formula & space group & system & method & remark & result & expt. \\
\hline
Cu7Ge & #225 & [110]–[001] shear strain: +2.25% & DFT-PBEsol & - & DOS near EF (about ±0.2 eV) 0.278 states/eV per atom; strain energy 1.701 meV/atom; shearing stress 2.031 GPa & - \\
NaVCl6 & #148 & - & PET-OMAD-S (machine-learned potential) & - & volume per atom 25.3 Å3/atom & - \\
CdInAsS & #160 & - & PET-MAD-S 1.6 (machine-learned potential) & - & shear modulus (VRH average) 20.13 GPa; E_Hill 53.96 GPa; single-crystal elastic constant C11 88.76 GPa; single-crystal elastic constant C12 42.15 GPa; single-crystal elastic constant C13 37.44 GPa; single-crystal elastic constant C33 95.86 GPa & - \\
Ra2YMoO6 & #225 & +0.75% (001) biaxial strain & DFT (r2SCAN) & - & crystal density 7.913 g/cm³; mean nearest-neighbour distance 2.212 Å; smallest first-neighbour distance of radium 3.005 Å; maximum first-shell Ra–neighbour separation r_max 3.022 Å; out-of-plane strain normal to (001) -0.429 % & - \\
HfTiNbGa & #99 & - & WC & - & DOS near EF (about ±0.2 eV) 1.020 states/eV per atom; ⟨vF⟩ 3.373 10⁵ m/s & - \\
BaAgCu & #187 & - & DFT (LDA) & - & volume per atom 24.7 Å3/atom & - \\
VNi & P21/m & -0.8% uniaxial strain along [010] & MEAM (force field) & - & volume per atom 12.4 Å3/atom & - \\
Na3HF2 & #71 & under uniaxial strain of -1.6% in the [001] direction & DFT-PBEsol & - & volume per atom 12.7 Å3/atom & - \\
Sc3Te2Se & #164 & under uniaxial strain of -1.5% in the [0001] direction & DFT (r2SCAN) & - & cell length a 4.076 Å; length of lattice vector c 9.863 Å; crystal density 5.489 g/cm³; mean nearest-neighbour distance 2.819 Å; smallest first-neighbour distance of selenium 2.713 Å; maximum first-shell Se–neighbour separation r_max 2.713 Å & - \\
Mg2CdNd & #225 & - & hybrid DFT (HSE06) & - & calculated band-gap energy 0.00 eV & - \\
SrAg2PbGe & #44 & - & hybrid DFT (HSE06) & - & θD^el 211.9 K & - \\
A15 V3Au & Pm-3n & -1.2% biaxial strain in the (001) plane & hybrid DFT (HSE06) & - & calculated band-gap energy 0.00 eV & unstrained V3Au (A15, Pm-3n): band gap = 0 eV (a metal, no gap) \\
BaSr4Ca & #123 & - & WC & without LO-TO splitting & highest Γ-point phonon frequency 135 1/cm & - \\
Pt3AuZn4 & #123 & - & DFT-PBEsol & - & bulk elastic modulus 182 GPa & - \\
BaCaZnSb2 & #36 & - & DFT-PBEsol & without LO-TO splitting & highest Γ-point phonon frequency 227 1/cm & - \\
Ti4InSiN2 & P-6m2 & - & DFT-PBEsol & - & DOS near EF (about ±0.2 eV) 0.517 states/eV per atom; shear modulus (VRH average) 97.62 GPa; E_Hill 245.9 GPa; single-crystal elastic constant C11 274.1 GPa; single-crystal elastic constant C12 98.14 GPa; single-crystal elastic constant C13 126.1 GPa & - \\